DFT results

r2SCAN ΔSCF on HSE06 geometries predicts that a Hf atom (bonded to 6 O at 1.92 to 2.58 Å; 2.2 Å from the defect's centre; 4.7 Å into the amorphous HfO2 from the other interface) at an O vacancy (charge +2; 5.5 Å into the amorphous HfO2 from the interface) in a stack of a-HfO2/a-SiO2 stack (remark: atoms' shifts narrowly missed their lab check; one small model of the interface; the frozen core made Hf's shifts 21% too large in test molecules) has a Hf 4f core-level shift relative to the same atom in the defect-free structure of 0.61 eV.
PBEsol ΔSCF on HSE06 geometries gives a Hf atom (bonded to 5 O at 1.91 to 2.18 Å; 3.5 Å from the defect's centre; 2.8 Å into the amorphous Hf0.5Zr0.5O2 from the SiO2/Hf0.5Zr0.5O2 interface nearest the channel's lower face) at interstitial H (charge +1; 1.0 Å into the amorphous Hf0.5Zr0.5O2 from the SiO2/Hf0.5Zr0.5O2 interface nearest the channel's lower face) in a stack of Hf0.5Zr0.5O2/SiO2/Si(001) (remark: atoms' shifts narrowly missed their lab check; one small model of the interface; without the defect, a final state kept from drawing electrons into an empty level; a final state kept from drawing electrons into an empty level; the frozen core made Hf's shifts 21% too large in test molecules) a Hf 4f core-level shift relative to the same atom in the defect-free structure of 0.16 eV, a Hf 4f binding-energy shift excluding final-state screening, vs. the same atom with no defect of 0.19 eV and a contribution of final-state screening to the hafnium 4f XPS shift compared with the same atom without the defect of -0.03 eV.